Computed values

Calculations on Nb(CH$_3$) adsorbate on NbSi$_2$(10$\bar{1}$2), Si-terminated with rev-vdW-DF2 yield a minimum adsorbate–surface Nb–Si distance of 2.56 Å, a shortest niobium-niobium bond from adsorbate to surface of 3.21 Å, an adsorbate Nb–C bond length of 2.17 Å and a longest C–H bond in the adsorbed species of 1.11 Å.